Simulation summary

DFT (PBEsol) predicts that the (110) surface of TiTaCo2 in P4/mmm (8.0 Å film) has a specific surface energy of 2.41 J m⁻².
DFT-LDA predicts that the (001) surface of NbGa in I41/amd (14.8 Å film) (remark: doubtful: it includes the strain energy of another functional's geometry) has a specific surface energy of 2.42 J m⁻².